At the r2SCAN level, Ir₃CoZr₂Si₄ (space group P4̄m2) shows an interband ε2 averaged over 800–2500 nm of 29.